rhombohedral Bi₄Ge₂Te₅ [R-3m]; r²SCAN+D4; net magnetization 0.00 μ_B/atom
orthorhombic Ta₅MoTe₄ [Cmmm]; DFT (LDA); net magnetization 0.00 μ_B/atom
NbPt3 [I4/mmm]; r²SCAN+rVV10; net magnetization 0.00 μ_B/atom
cubic La₃AlO [Pm-3m]; DFT (r2SCAN); net magnetization 0.00 μ_B/atom